Calculated properties

When melt-quenched amorphous InGaSnOx (In:Ga:Sn = 77:17:6) is calculated with r2SCAN+rVV10 (remark: a learned potential made the glass), the electronic dielectric constant is 4.39 and the static dielectric constant is 16.7.
We ran r2SCAN+rVV10 on amorphous Hf58Si24La18 oxide (remark: a learned potential made the glass) and found that its electronic dielectric constant is 3.78 and its static dielectric constant is 16.8.
We ran r2SCAN+rVV10 on melt-quenched amorphous Se0.5Sb0.2Ag0.15As0.15 (remark: a learned potential made the glass) and found that its electronic dielectric constant is 12.1 and its static dielectric constant is 28.3.
We ran r2SCAN+rVV10 on melt-quenched amorphous silicon yttrium oxynitride (Y/(Si+Y) = 0.31, N/(N+O) = 0.2) (remark: a learned potential made the glass) and found that its electronic dielectric constant is 3.13 and its static dielectric constant is 9.15.